B2 cobalt monosilicide by LAK (remark: doubtful: it includes the strain energy of another functional's geometry) → energy relative to the P213 phase 89.67 meV per atom